Computed values

tetragonal Ta4CrRu3N4 (tantalum chromium ruthenium nitride) (space group I4mm) by r²SCAN -> N(E) within ~0.4 eV of EF 0.641 states/eV per atom, highest Γ-point phonon frequency of the simulation cell 652.9 1/cm, mixing energy relative to TaCrN and TaRuN in the P4/nmm structure 23.71 meV atom⁻¹
monoclinic Ta3MoW2B6 (tantalum molybdenum tungsten boride) (space group C2) by r²SCAN+SOC -> N(E) within ~0.4 eV of EF 0.324 states/eV per atom, mixing energy relative to TaMoB2 and TaWB2 in the Amm2 structure -1.575 meV atom⁻¹
PdRh2Al3 (space group P-3m1) by PBEsol -> N(E) within ~0.4 eV of EF 0.490 states/eV per atom, highest Γ-point phonon frequency of the simulation cell 312.1 1/cm
orthorhombic intermetallic HfNb2Mo (space group Cmmm) by PBEsol -> N(E) within ~0.4 eV of EF 1.159 states/eV per atom
monoclinic TiNbCo2NiAl (space group C2/m) by PBEsol -> N(E) within ~0.4 eV of EF 0.927 states/eV per atom, highest Γ-point phonon frequency of the simulation cell 390.1 1/cm
NbSn3S8 (space group P-3m1), at 0.5 GPa by HISS -> N(E) within ~0.4 eV of EF 0.249 states/eV per atom
Pb5SnS5Te (space group P3m1), -3% biaxial strain in the (11-20) plane, other dimensions held by rVV10 -> N(E) within ~0.4 eV of EF 0.089 states/eV per atom
monoclinic intermetallic CaLaPt4 (space group C2/m) by SG4 -> N(E) within ~0.4 eV of EF 0.642 states/eV per atom
Sc4BiSb3Te4 (space group I4mm) by optB88-vdW -> N(E) within ~0.4 eV of EF 0.525 states/eV per atom
tetragonal intermetallic Ca10CuAg (space group I4/mmm) by HSE06 -> N(E) within ~0.4 eV of EF 0.818 states/eV per atom, highest Γ-point phonon frequency of the simulation cell 172.8 1/cm, mixing energy relative to Ca5Ag and Ca5Cu in the P4/mmm structure 1.364 meV atom⁻¹
hexagonal intermetallic Sr2PdAl2Ga (space group P-6m2) by PBEsol -> N(E) within ~0.4 eV of EF 0.610 states/eV per atom, polycrystalline shear modulus in the Voigt-Reuss-Hill approximation 26.82 GPa, Hill-averaged Young's modulus 67.98 GPa, elastic tensor component C11 108.5 GPa, elastic tensor component C12 42.21 GPa, elastic tensor component C13 31.02 GPa
orthorhombic intermetallic La2AlZn (space group Cmmm) by r²SCAN+D4+SOC -> N(E) within ~0.4 eV of EF 0.761 states/eV per atom
tetragonal intermetallic Al2Pt (space group I4/mcm) by HSE06 -> N(E) within ~0.4 eV of EF 0.342 states/eV per atom
Ru2CuPtO8 (space group Immm), -1.5% biaxial strain in the (100) plane by r²SCAN+SOC -> N(E) within ~0.4 eV of EF 0.568 states/eV per atom, elastic strain energy 5.069 meV atom⁻¹, mean biaxial stress (tension positive) -5.242 GPa
L11 PdAg (space group R-3m) by HSE06 -> N(E) within ~0.4 eV of EF 0.341 states/eV per atom
MnP-type NiSi (space group Pnma) by HSEsol -> N(E) within ~0.4 eV of EF 0.192 states/eV per atom
tetragonal intermetallic FeIn3 (space group P42/mnm), at the lattice parameters of RuIn3 by PBEsol -> N(E) within ~0.4 eV of EF 0.640 states/eV per atom, DOS spin polarization near EF -25.44 %, max. atomic spin moment ms 1.273 μ_B
tetragonal LiRb2N (lithium rubidium nitride) (space group P-4m2) by mTASK -> N(E) within ~0.4 eV of EF 0.529 states/eV per atom
tetragonal intermetallic TaPd (space group P4/nmm) by LDA -> N(E) within ~0.4 eV of EF 0.640 states/eV per atom
orthorhombic intermetallic Hf2TiFe6Sn3 (space group Immm) by MVS -> N(E) within ~0.4 eV of EF 0.495 states/eV per atom
TaNb2Au6In3 (space group Cmmm) by r²SCAN -> N(E) within ~0.4 eV of EF 0.417 states/eV per atom
orthorhombic KInS (potassium indium sulfide) (space group Pnma) by r²SCAN+SOC -> N(E) within ~0.4 eV of EF 0.164 states/eV per atom
tetragonal Pd8TeS (space group P-4) by HSE12 -> N(E) within ~0.4 eV of EF 0.316 states/eV per atom, mixing energy relative to Pd4S and Pd4Te in the P-421c structure 6.080 meV atom⁻¹
MgScWO4 (space group Imma) by r²SCAN+D3(BJ) -> N(E) within ~0.4 eV of EF 0.298 states/eV per atom
trigonal NbWMoO9 (niobium tungsten molybdenum oxide) (space group P3m1) by vdW-DF2 -> N(E) within ~0.4 eV of EF 0.415 states/eV per atom, max. atomic spin moment ms 0.002 μ_B
1T-chromium disulfide by HSE06 -> N(E) within ~0.4 eV of EF 0.384 states/eV per atom, DOS spin polarization near EF 55.28 %, max. atomic spin moment ms 2.788 μ_B
TiNiGa (space group P-62m) by LDA -> N(E) within ~0.4 eV of EF 0.641 states/eV per atom
PdCu (space group R-3m) by rMS-RPBEl -> N(E) within ~0.4 eV of EF 0.589 states/eV per atom, total energy with respect to the CsCl structure type 24.19 meV atom⁻¹
indium antimonide-IV (space group Cmcm), uniaxially strained by +2.4% along [100] by r²SCAN -> N(E) within ~0.4 eV of EF 0.394 states/eV per atom, elastic strain energy 4.690 meV atom⁻¹, uniaxial stress (tension positive) 2.038 GPa
orthorhombic intermetallic Ru2PdAl2 (space group Fmm2) by PBEsol -> N(E) within ~0.4 eV of EF 0.956 states/eV per atom, highest Γ-point phonon frequency of the simulation cell 370.3 1/cm
tetragonal YMnFeGe2 (yttrium manganese iron germanide) (space group I-4m2) by PBEsol -> N(E) within ~0.4 eV of EF 0.621 states/eV per atom, DOS spin polarization near EF -22.83 %, max. atomic spin moment ms 2.301 μ_B
trigonal Ti2Mo2S5Se3 (space group P3m1) by LDA -> N(E) within ~0.4 eV of EF 0.294 states/eV per atom